{"formula": "YB", "sg": "Cmcm", "case": "(100) facet, d_slab = 5.3 Å", "xc": "HISS", "remark": "doubtful: it includes the strain energy of another functional's geometry", "specific surface energy [J m⁻²]": 1.76}
{"formula": "TaNb2Mo3", "sg": "Pmma", "xc": "r2SCAN+SOC", "electronic DOS in a window of about ±0.4 eV centered on the Fermi energy [states/eV per atom]": 0.721}
{"formula": "CsKNa2TeSe", "sg": "Pm", "xc": "DFT (PBEsol)", "hole effective mass (harmonic mean over directions) [m_0]": 1.050, "mixing enthalpy with respect to P21/m CsKNa2Te2 and P21/m CsKNa2Se2 [meV atom⁻¹]": 8.568}
{"formula": "V3GaO8", "sg": "Cm", "case": "Ti substituting for V (site 1 of 3), 16.7% Ti", "xc": "DFT (PBEsol)", "net spin magnetisation per cell [μB]": 3, "maximum local spin moment [μB]": 0.677}
{"formula": "SrAu2SnS4", "sg": "I222", "case": "(100) facet, d_slab = 6.5 Å", "xc": "PBEsol+D3(BJ)", "electron affinity (EA) [eV]": 3.41}
{"formula": "Sr2MgSn", "sg": "Fm-3m", "xc": "DFT (PBEsol)", "average volume per atom [Å³/atom]": 32.2}
{"formula": "Zn3CdTa2N6", "sg": "C2", "xc": "PET-OMAD-S (machine-learned potential)", "bulk modulus B [GPa]": 96}
{"formula": "La4Ni3O8", "sg": "Fmmm", "case": "P at the O position (P_O) (site 1 of 3), substituted fraction x = 1/16", "xc": "HISS", "maximum local spin moment [μB]": 0.805}